Q: What does DFT (PBEsol) give for the RhMnBaP₂(100) surface in I4̄m2 (5.9 Å thick layer)?
A: The magnetic moment is 0.42 Bohr magnetons per atom.

Task: estimate the hybrid DFT (HSE06) result for Ge₄Si₃C in Cm.
Answer: calculated E_g 0.00 eV